DFT results

When SrCaO₆ (space group No. 5) is calculated with DFT (PBEsol), the formation energy referenced to the Aea2 phases of SrO₃ and CaO₃ is -0.262 meV per atom.